DFT results

When Nb interface diffusion at the Mo(110) ∥ TiN(111) CSL interface (Ti termination) (14:13 coincidence cell, rotation angle 0.8°, TiN strained by 0.2% and -2.7%) is calculated with RPBE (remark: the same calculation in r2SCAN missed its lab check; an idealized interface), the substitutional niobium energy relative to the most stable niobium state there is 0.00 eV and the E(Nb_Mo + V_Mo pair) − E(most stable Nb state there) is 2.58 eV.